With r2SCAN ΔSCF on r2SCAN+rVV10 geometries, we obtain for a surface Rh atom (bonded to 9 Rh, and to I of the adsorbate; level with the adsorbate-free surface's top heavy atom; one of 6 alike) beside reacted SiH2I2 (split into SiH (on Rh), H (on Rh) and 2 × I (on Rh)) on clean (111) surface of rhodium (at a coverage of 1.01/nm²) (remark: its lab check passed, but had no case like this; other products may be lower) a Rh 3d5/2 binding energy (referenced to the Fermi level, calibrated to one measured line) of 306.93 eV, a ΔBE(Rh 3d5/2) vs. the substrate peak of -0.29 eV, an initial-state contribution to the Rh 3d5/2 core-level shift relative to the substrate peak of -0.39 eV and a relaxation contribution to the Rh 3d5/2 chemical shift with respect to the substrate peak of 0.10 eV.